DFT results

- reaction Al(CH$_3$)Br* → AlBr* + CH$_3$* on Al-terminated γ-TiAl(110): RPBE//rev-vdW-DF2 (remark: this method puts whole depositions too far uphill) ΔE$_r$ (each adsorbed species calculated separately) 0.29 eV
- N–Si bond cleavage in adsorbed SiN on Ru(0001), leaving N* and Si*: r²SCAN+rVV10//rev-vdW-DF2 (remark: not checked against measurements) ΔE$_r$ (each adsorbed species calculated separately) -0.72 eV
- the reaction Ir(CH2CHCH2)3* + O* → Ir(CH2CHCH2)2(CH2CCH2)* + OH* on Ir(111): rev-vdW-DF2 (remark: this method puts whole depositions too far uphill) ΔE$_r$ (each adsorbed species calculated separately) -2.67 eV
- reaction TaCp(CO)3* → TaCp(CO)2* + CO* on Al-terminated Al3Ta(110): r²SCAN+rVV10//rev-vdW-DF2 (remark: this method puts whole depositions too far uphill) ΔE$_r$ (each adsorbed species calculated separately) -0.13 eV
- hydroxylated (010) surface of β-Ga$_2$O$_3$ with terminal and bridging OH densities of 5.8 and 5.8 nm⁻², respectively, reaction O-GaMe2* + O → O-GaMe(CH2)* + OH (hydrogen abstraction by a radical; following O-H* + GaMe3 → O-GaMe2* + CH4; the grafted Ga is bonded to one O and one OH of the surface), periodic surface cell, 1.37 nm²: RPBE//r²SCAN+rVV10 (remark: not checked against measurements; its electronic state is in doubt) ΔE$_{rxn}$ from the separated reactants to the adsorbed products, prior to desorption -0.70 eV, desorption energy of the gas-phase product 0.38 eV
- the reaction SiF* → F* + Si* on Mo(111): rev-vdW-DF2 (remark: not checked against measurements) ΔE$_r$ (each adsorbed species calculated separately) -0.48 eV
- elementary step SiI$_3$CH$_3$* + * → SiI$_2$CH$_3$* + I* on tetragonal WSi$_2$(112) with Si termination: rev-vdW-DF2 (remark: not checked against measurements) ΔE$_r$ (each adsorbed species calculated separately) -1.55 eV
- COH* → OH* + C* on Ni(111): rev-vdW-DF2 (remark: not checked against measurements) ΔE$_r$ (each adsorbed species calculated separately) 0.39 eV
- non-crystalline SiO$_2$, reaction Si-O + NH3 → Si-NH2 + H-O of one molecule with one Si-O bond, single typical site: bond length 1.61 Å, Si under attack with 4 O neighbors, departing O with 2 Si neighbors and a bond angle of 158°: r²SCAN on r²SCAN+rVV10 geometries (remark: the same calculation in r2SCAN+rVV10 missed its lab check on reaction energies; a learned potential made the glass) reaction energy ΔE referenced to the isolated molecule and the bare glass, negative if favorable 1.19 eV
- Si$_{0.5}$Ge$_{0.5}$(100)-2×1 with one H saturating the dangling bond of each dimer atom, etch step (*Si)SiH3 + *Ge-H → *Si + *Ge + SiH4(g) (SiH4 leaving, with a neighbour's H; once the site has reacted with 2 H2), Si–H = 1.48/1.48/1.49 Å and Si–Si = 2.35 Å at the reacting Si before scission of its 2.35 Å bond, 1.22 nm² supercell: r²SCAN+rVV10 (remark: not checked against measurements; may include the relief of strain in an etched pit; one random arrangement of the alloy) reaction energy (to the adsorbed products, before desorption) 1.18 eV
- (111) surface of platinum carrying 3.7 F per nm² on the terrace, etch step *PtF4 + *F → PtF5(g) (the Pt is an adatom, and takes F from the terrace), 1.07 nm^2 surface supercell: r²SCAN+rVV10 (remark: not checked against measurements; other bonds change too) ΔE$_{rxn}$ (to adsorbed products) 0.03 eV
- elementary step CH$_2$CHCH* → CHCHCH* + H* at the N/Ti-terminated (100) surface of TiN: RPBE//rev-vdW-DF2 (remark: not checked against measurements) ΔE$_r$ (each adsorbed species calculated separately) 1.05 eV
- dissociation of adsorbed BH$_2$ into adsorbed BH and H on Co(0001): RPBE//rev-vdW-DF2 (remark: not checked against measurements) ΔE$_r$ (each adsorbed species calculated separately) -0.03 eV
- surface reaction SiClN(CH$_3$)$_2$_ads → N(CH$_3$)$_2$_ads + SiCl_ads on NbSi$_2$(10$\bar{1}$2), Si termination: RPBE//rev-vdW-DF2 (remark: not checked against measurements) ΔE$_r$ (each adsorbed species calculated separately) -0.40 eV
- N$_2$H$_4$(a) → 2 NH$_2$(a) over Rh(211): optB88-vdW//rev-vdW-DF2 (remark: not checked against measurements) ΔE$_r$ (each adsorbed species calculated separately) -2.12 eV
- SiH$_2$Br$_2$* dissociation to SiHBr$_2$* + H* over the hexagonal MoSi$_2$(10$\bar{1}$1) surface with Si termination: r²SCAN+rVV10//rev-vdW-DF2 (remark: not checked against measurements; the surface itself rearranges) ΔE$_r$ (each adsorbed species calculated separately) -1.06 eV